Calculated properties

DFT-PBEsol predicts that K2CdSnS4 in I-4 (at 0.5 GPa) has a computed band gap of 1.8 eV. Experiment gives K2CdSnS4 (monoclinic) at ambient pressure a band gap of 2.2 eV.

r²SCAN+rVV10 predicts that MnIrPtAl in F-43m has a density of states within about 0.2 eV of the Fermi energy of 0.312 states/eV per atom, an average electron speed at the Fermi level of 5.874 10⁵ m/s, a spin polarization near E<sub>F</sub> of 26.16 % and a maximum local spin moment of 3.978 μB.